First-principles data

When an O vacancy defect next to a Ge-for-Al substitution in α-alumina (#167) (in its lowest form at each charge) is calculated with DFT (r2SCAN) (remark: not checked against measurements), the charge-state +1 relaxation volume, Fermi level pinned to the valence band edge is 1.5 Å3, the defect relaxation volume in charge state +1 at EF = E_CBM is 9.5 Å3, the linear strain dependence of the formation energy under in-plane biaxial tension on (001), defect charge +1, Fermi level pinned at the valence band edge is 48 meV/%, the lowest slope of formation energy vs. tensile strain among defect orientations, uniaxial stress along [100], charge +1, Fermi level at the valence band maximum is -28 meV/% and the upper limit over orientations of the formation energy vs. tensile strain slope, uniaxial stress along [100], charge +1, Fermi energy at the valence band edge is 58 meV/%.
We ran DFT (r2SCAN) on N on O's site in alpha-quartz SiO2 (P3221) (in its lowest form at each charge) (remark: not checked against measurements) and found that its charge-state +1 relaxation volume, Fermi level pinned to the valence band edge is 3.5 Å3 and its defect relaxation volume in charge state +1 at EF = E_CBM is 18.4 Å3.
We ran DFT (r2SCAN) on a Ge-for-Rh substitution in orthorhombic rhodium silicide (#62) and found that its defect relaxation volume (192-site supercell) is 5.5 Å3, its shortest defect–Si distance is 2.53 Å, its off-centre displacement of the Ge defect atom from its site is 0.16 Å and its Bader charge on the Ge point-defect atom is 0.05 e.
When a Cd-for-Ni substitution in B2 nickel monoaluminide (#221) is calculated with DFT (PBEsol) (remark: not checked against measurements), the V_rel is 11.2 Å3, the slope of the defect formation energy versus biaxial strain in the (001) plane (tensile positive) is -84 meV/% and the ∂E_form/∂ε for [100] uniaxial loading with free lateral relaxation, tensile strain positive is -25 meV/%.